Computed values

With r2SCAN, we obtain for InAl2As3 (space group Cc) a ρ_calc of 4.44 g/cc, an E_hull (compound itself excluded from the hull) of 4 meV per atom and an energy of cohesion of 3.58 eV per atom.
Calculations on trigonal Ti₄VGe₃ (space group P3̄1m) with r2SCAN yield a ρ_calc of 6.15 g/cc, an E_hull (compound itself excluded from the hull) of 0 meV per atom, an energy of cohesion of 5.10 eV per atom and a density of states at the Fermi level of 0.56 per eV per atom.
With r2SCAN, we obtain for rhombohedral TaNbC₂ (space group R3̄m) a ρ_calc of 11.05 g/cc, an E_hull (compound itself excluded from the hull) of 20 meV per atom, an energy of cohesion of 8.05 eV per atom and a density of states at the Fermi level of 0.34 per eV per atom.
With r2SCAN, we obtain for HIO3 (space group P212121) a ρ_calc of 4.63 g/cc, an E_hull (compound itself excluded from the hull) of 0 meV per atom and an energy of cohesion of 2.89 eV per atom. As measured, it has a density of 4.629 g/cm³ (273 K).
With r2SCAN, we obtain for tetragonal Ag₂Cu₂O₃ (space group I4₁/amd) a ρ_calc of 7.03 g/cc, an E_hull (compound itself excluded from the hull) of 6 meV per atom and an energy of cohesion of 3.64 eV per atom.
With r2SCAN, we obtain for orthorhombic HoFe₅Al₇ (space group Imm2) a ρ_calc of 5.60 g/cc, an E_hull (compound itself excluded from the hull) of -3 meV per atom and a density of states at the Fermi level of 0.37 per eV per atom.
With r2SCAN, we obtain for tetragonal CuMg₂GaS₄ (space group I4̄2m) a ρ_calc of 3.13 g/cc, an E_hull (compound itself excluded from the hull) of 38 meV per atom and an energy of cohesion of 3.90 eV per atom.
With r2SCAN, we obtain for hexagonal Hf₂Ni₃Si (space group P6₃/mmc) a ρ_calc of 11.36 g/cc, an E_hull (compound itself excluded from the hull) of 50 meV per atom, an energy of cohesion of 5.88 eV per atom and a density of states at the Fermi level of 0.72 per eV per atom.
Calculations on monoclinic SiBr₂Cl₂ (space group P2₁/c) with rev-vdW-DF2 yield a ρ_calc of 2.80 g/cc and an E_hull (compound itself excluded from the hull) of 5 meV per atom.
With r2SCAN, we obtain for infinite-layer CaCuO₂ a ρ_calc of 4.84 g/cc, an E_hull (compound itself excluded from the hull) of 8 meV per atom and an energy of cohesion of 4.92 eV per atom.
Calculations on orthorhombic NaHgPO₄ (space group Cmcm) with r2SCAN yield a ρ_calc of 5.95 g/cc, an E_hull (compound itself excluded from the hull) of -29 meV per atom and an energy of cohesion of 4.22 eV per atom.
With r2SCAN, we obtain for tetragonal Fe₄Ir (space group I4/m) a ρ_calc of 11.09 g/cc, an E_hull (compound itself excluded from the hull) of 5 meV per atom, an energy of cohesion of 5.29 eV per atom and a density of states at the Fermi level of 0.43 per eV per atom.
With r2SCAN+rVV10, we obtain for PtSnSi (space group R-3m) a ρ_calc of 9.68 g/cc, an E_hull (compound itself excluded from the hull) of 27 meV per atom, an energy of cohesion of 5.23 eV per atom and a density of states at the Fermi level of 0.34 per eV per atom.
With r2SCAN+U+rVV10, we obtain for Tutton salt Rb₂Cu(SO₄)₂·6H₂O a ρ_calc of 2.69 g/cc and an E_hull (compound itself excluded from the hull) of -5 meV per atom. As measured, it has a density of 2.57 g/cm³.
With r2SCAN, we obtain for hexagonal ZrRh₆Ge₃P (space group P6̄m2) a ρ_calc of 9.82 g/cc, an E_hull (compound itself excluded from the hull) of 32 meV per atom, an energy of cohesion of 5.58 eV per atom and a density of states at the Fermi level of 0.45 per eV per atom.
With r2SCAN, we obtain for orthorhombic Rb₂Au₅In₃ (space group Ibam) a ρ_calc of 9.52 g/cc, an E_hull (compound itself excluded from the hull) of 47 meV per atom, an energy of cohesion of 2.89 eV per atom and a density of states at the Fermi level of 0.32 per eV per atom.